formula; space group; system; method; remark; work function [eV]
Zr8Sn; -; (110)-cut slab, about 14 Å thick ({100} on the underlying cubic axes), with Ti for the outermost Zr; r²SCAN; doubtful; 3.7
tetragonal YHfCu4(110); P4/mmm; 9.4 Å film; r²SCAN+SOC; -; 3.8
orthorhombic Zr2IrPtSi2(100); Pmn21; 5.8 Å film; r²SCAN+rVV10+SOC; -; 4.5
tetragonal V8N(100); P42/mnm; 4.3 Å film; r²SCAN; -; 4.6
BaPt2AsSb; P21/m; (010) surface, 6.9 Å film; MVS; doubtful: the cell's symmetry or starting geometry may have kept it from a lower structure; 3.6
Sn2Se3; R-3c; (10-11) surface, 8.7 Å film; rMGGAC; doubtful: the run may have ended in a false, metastable or unconverged electronic or spin state; 5.1
hexagonal TiPo(11-20); P63/mmc; 5.6 Å film; r²SCAN; -; 3.9
tetragonal La2AsTe(110); P4/mmm; 9.4 Å film; r²SCAN+SOC; doubtful; 2.9